Simulation summary

DD-PBE0 on HSE06 geometries predicts that a vacancy of O next to a vacancy of O in HfO2 (Pca21) (charge -1, spin 1/2, on the O site with 4 Hf at a mean 2.18 Å and the O site with 4 Hf at a mean 2.18 Å, about C1 symmetry, nucleus: Hf with 5 O at 2.10 to 2.23 Å, with the most spin) (remark: hardly checked against measurements for such a metal; this charge is never the stable one; the electron may be partly the host's own; the orbital term is left out, and may be large; the isotropic part lacks core polarization) has an isotropic component of the ¹⁷⁷Hf hyperfine tensor of -19.4 MHz and a dipolar ¹⁷⁷Hf hyperfine coupling constant T (A∥ = a$_{iso}$ + 2T) of -6.36 MHz.